Computed values

Formula; Symmetry; System; Functional; Computed band gap [eV]
Fr2RbLuF6(110) surface; Fm-3m, No. 225; 6.8 Å thick; HISS; 7.60